| compound | case | method | remark | ¹⁷O quadrupole coupling constant (C_Q) [MHz] |
|---|---|---|---|---|
| reduced-density amorphous InGaZnO$_4$ (ρ = 5.24 g cm⁻³) | O atom (bonded to 2 In and 1 Zn; 2.56 Å from the defect) at an O vacancy holding one H (charge +1; as H on metal; the missing O was bonded to 1 In, 1 Ga and 1 Zn; nearest metals Ga at 1.6 Å, Zn at 2.1 Å, In at 2.5 Å, Zn at 3.0 Å and In at 3.6 Å) | LAK on r2SCAN geometries | such values missed their lab check; a learned potential made the glass | -4.91 |